First-principles data

When orthorhombic Cs3TaS4 (space group Pnma, no. 62) is calculated with r²SCAN+rVV10, the calculated VBM–CBM gap is 3.3 eV.

When MgNiP2S6 (space group P21) is calculated with HSE06 hybrid DFT, the calculated smallest direct gap is 2.88 eV.

We ran r²SCANh on monoclinic PtSc15Ge8Se32 (space group C2/m, no. 12) and found that its calculated VBM–CBM gap is 0.7 eV.

When Cr3Se5 (space group P2/m) is calculated with r2SCAN meta-GGA, the shear modulus of elasticity is 36 GPa and the Young's modulus of elasticity is 89 GPa.

When rhombohedral Li13InNb14O28 (space group R3, no. 146) is calculated with r2SCAN meta-GGA, the net magnetic moment μ is 0.0 μB/atom.

We ran r²SCAN+U+rVV10 on Li2Ni4O5 (space group P63mc) and found that its incompressibility is 139 GPa.

We ran r²SCAN+rVV10 on monoclinic RbAsS6 (space group P2_1/m, no. 11) and found that its degree of elongation of the equilibrium particle shape is 1.06, its flatness of the crystal's equilibrium form is 1.16, its area fraction of the dominant facet family in the Wulff shape is 27 %, its mean surface energy of the equilibrium morphology is 0.17 J/m2, its formation energy of a 5 nm nanoparticle is -0.328 eV/atom and its sphericity of the equilibrium crystal shape is 0.92.

When trigonal Li6Zn3N4 (space group P3m1, no. 156) is calculated with r2SCAN meta-GGA, the incompressibility is 97 GPa.